formula & space group & system & theory & surface energy γ [J/m^2] \\
\hline
AgLaZn2 & Pnma & (001) slab, 5.1 Å film & PET-OMAD-S (machine-learned potential) & 0.88 \\
Co2PdTi2 & P4/mbm & (100) slab, 10.1 Å film & DFT (r2SCAN) & 2.29 \\